formula	space group	case	theory	remark	result
Ga5P2As3	Imm2	(100) surface, 3.9 Å film	GGA-PBE	-	electron affinity χ 3.49 eV
LaAg2	Imma, orthorhombic	(110)-oriented surface, slab thickness = 8.0 Å	GGA-PBEsol	-	mean NN distance 2.865 Å; distance between the top and bottom atomic planes of the slab 7.131 Å; shortest interatomic distance d_min 2.751 Å
HfTaNbC3	P3m1	(11-20) surface, 6.4 Å film	MACE-MPA-0 (machine-learned potential)	-	E_surf 2.85 J m-2
MoSn2	P6222, hexagonal	(0001)-oriented surface, slab thickness = 12.3 Å	DFT-LDA	-	WF 4.64 eV
Zn3O2S	Imm2	-	HSE06@PBE	-	theoretical band-gap energy 1.59 eV
PbS	-	(001) thin film, around 15 angstroms thick, outermost lead swapped out for cadmium	HSE	-	electron affinity χ 4.80 eV
AlGa3N2P2	Pm, monoclinic	-	DFT-LDA	doubtful: it includes the strain energy of another functional's geometry	formation energy per atom -0.50 eV per atom
PdNiSi2	Pmn21	-	AM05	doubtful	mean density of states in a window of roughly ±0.2 eV centred on EF 0.238 states/eV per atom